Computed values

r2SCAN, from the optical spectrum run on AuPd2Y in P4/mmm, wavelength: 633, thickness: 10 finished: conduction-electron plasma energy = 3.32 eV